DFT results

ScZrZn2Ga2 in P-3m1 / r²SCAN / ⟨V_Bader⟩(Sc): 11.6 Å^3 / ⟨V_Bader⟩(Zr): 16.2 Å^3 / ⟨V_Bader⟩(Zn): 17.1 Å^3 / ⟨V_Bader⟩(Ga): 20.3 Å^3
Ba2PdPt4Ge3 in P-4m2 / r²SCAN / ⟨V_Bader⟩(Ba): 23.3 Å^3 / ⟨V_Bader⟩(Pd): 18.7 Å^3 / ⟨V_Bader⟩(Pt): 23.5 Å^3 / ⟨V_Bader⟩(Ge): 16.5 Å^3
ScTi2O5 (scandium titanium oxide) in Cc / r²SCAN+U / ⟨V_Bader⟩(Sc): 8.4 Å^3 / ⟨V_Bader⟩(Ti): 7.7 Å^3 / ⟨V_Bader⟩(O): 13.3 Å^3
C10H28Cl4P4Si in P-1 / r²SCAN+rVV10 / ⟨V_Bader⟩(Si): 5.0 Å^3 / ⟨V_Bader⟩(C): 12.3 Å^3 / ⟨V_Bader⟩(P): 14.5 Å^3 / ⟨V_Bader⟩(H): 6.7 Å^3 / ⟨V_Bader⟩(Cl): 30.6 Å^3
Y2ScHfAs4 (yttrium scandium hafnium arsenide) in P2/m / r²SCAN / ⟨V_Bader⟩(Y): 15.3 Å^3 / ⟨V_Bader⟩(Sc): 11.2 Å^3 / ⟨V_Bader⟩(Hf): 14.5 Å^3 / ⟨V_Bader⟩(As): 30.2 Å^3
Pb2Mn3O8 (lead manganese oxide) in C2/m / r²SCAN+U+rVV10 / ⟨V_Bader⟩(Pb): 23.6 Å^3 / ⟨V_Bader⟩(Mn): 6.7 Å^3 / ⟨V_Bader⟩(O): 12.7 Å^3
BaAg2GaF8 (barium silver gallium fluoride) in P-1 / r²SCAN / ⟨V_Bader⟩(Ag): 18.1 Å^3 / ⟨V_Bader⟩(Ba): 24.8 Å^3 / ⟨V_Bader⟩(Ga): 6.5 Å^3 / ⟨V_Bader⟩(F): 14.0 Å^3
BaNb4O6 (barium niobium oxide) in P4/mmm / r²SCAN / ⟨V_Bader⟩(Ba): 22.0 Å^3 / ⟨V_Bader⟩(Nb): 12.5 Å^3 / ⟨V_Bader⟩(O): 12.1 Å^3
Hf5Ga3B (hafnium gallium boride) in P63/mcm / r²SCAN / ⟨V_Bader⟩(Hf): 15.4 Å^3 / ⟨V_Bader⟩(Ga): 22.7 Å^3 / ⟨V_Bader⟩(B): 14.4 Å^3
FrAl2F7 (francium aluminum fluoride) in P2/m / r²SCAN / ⟨V_Bader⟩(Fr): 39.5 Å^3 / ⟨V_Bader⟩(Al): 3.0 Å^3 / ⟨V_Bader⟩(F): 15.0 Å^3
Na2PbUS4 (sodium lead uranium sulfide) in P2/m / r²SCAN / ⟨V_Bader⟩(Na): 9.8 Å^3 / ⟨V_Bader⟩(Pb): 24.2 Å^3 / ⟨V_Bader⟩(U): 20.0 Å^3 / ⟨V_Bader⟩(S): 32.8 Å^3
Sr8Bi5Sb (strontium bismuth antimonide) in I-4 / r²SCAN+rVV10 / ⟨V_Bader⟩(Sr): 22.0 Å^3 / ⟨V_Bader⟩(Bi): 56.2 Å^3 / ⟨V_Bader⟩(Sb): 54.8 Å^3